Calculated properties

TiNiPd2 [P4/mmm] by r2SCAN → average volume per atom 14 Å^3/atom
triclinic C12H8Cl3NO2S [P-1] by r2SCAN+rVV10 → m* of holes at 15° from the normal to (001) 4.8 m_0, effective mass of holes at an angle of 27° to [1−10] 7.1 m_0, effective mass of holes at an angle of 5° to [110] 36 m_0
rhombohedral Pd6Bi [R-3m] by r2SCAN → reflectivity (450 nm) 55 %, reflectivity (550 nm) 58 %, reflectivity (633 nm) 64 %, reflectivity (650 nm) 64 %
monoclinic Ca2Pt2GaGe3 [Cm] by r2SCAN → stiffness matrix element C46 -0.3 GPa
monoclinic CaCoGa3 [C2/m] by r2SCAN → average Bader charge of Ca 1.34 e, average Bader charge of Co -0.52 e, average Bader charge of Ga -0.27 e
tetragonal MgRhPd6 [P4/mmm] by r2SCAN → imaginary part of the interband dielectric function at 0.5 eV 82, imaginary part of the interband dielectric function at 0.75 eV 66, imaginary part of the interband dielectric function at 1 eV 59, imaginary part of the interband dielectric function at 1.25 eV 45, imaginary part of the interband dielectric function at 1.5 eV 32, imaginary part of the interband dielectric function at 2 eV 22
monoclinic C7H18N2O6 [P21] by r2SCAN+rVV10 → calculated direct gap E_g^dir 4.10 eV
orthorhombic LiY2Te3 [Immm] by r2SCAN+rVV10 → occupation n_4d per Y atom 2.1, occupation n_5s per Te atom 1.7, band center ε_5s − E_F of occupied Te states -12.35 eV, occupation n_5p per Te atom 4.7, band center ε_5p − E_F of occupied Te states -3.97 eV
orthorhombic Cr2SnTeO8 [Cmmm] by r2SCAN+U → enthalpy of formation -1.9 eV atom⁻¹
CaLa2Pt4Ga3 [P-4m2] by r2SCAN → real part of the dielectric constant at a wavelength of 633 nm -0.39, imaginary part of the dielectric constant at a wavelength of 633 nm 12
CrCo5P [P4/mmm] by r2SCAN → ρλ product along the least favorable axis 18.7 ×10⁻¹⁶ Ω m², transport spin polarization -20 %
monoclinic La2Fe2C2N [C2/m] by r2SCAN → density of electronic states at ε_F 0.26 per eV per atom
orthorhombic LaMg2Ga6 [Immm] by r2SCAN → real part of the dielectric constant at a wavelength of 633 nm 1.9, imaginary part of the dielectric constant at a wavelength of 633 nm 37
rhombohedral Y4Pt3 [R-3] by r2SCAN → optical absorption per unit volume of a small spherical particle in water between 400 and 700 nm 23 μm²/μm³, optical absorption per unit volume of a small spherical particle in water between 700 and 1350 nm 5.0 μm²/μm³
orthorhombic La2CuIn3 [Pmm2] by r2SCAN → occupation n_5d per La atom 2.1, band center ε_5d − E_F of occupied La states -1.92 eV, occupation n_4f per La atom 0.1, band center ε_4f − E_F of occupied La states -1.32 eV, occupation n_3d per Cu atom 9.7, band center ε_3d − E_F of occupied Cu states -2.90 eV
monoclinic K2Ag2CaCl6 [C2/m] by r2SCAN+rVV10 → average Bader charge of K 0.87 e, average Bader charge of Ag 0.56 e, average Bader charge of Ca 1.59 e, average Bader charge of Cl -0.74 e